| Crystal | Symmetry | System | Functional | D(E) averaged from about 0.4 eV below to about 0.4 eV above EF [states/eV per atom] |
|---|---|---|---|---|
| Ni3Au3Te8 | R-3m | Bi substituting for Au (6-fold site), 1 in 6 | DFT-PBEsol | 0.605 |
| YCo2Si2 | I4/mmm | - | DFT-r2SCAN | 0.520 |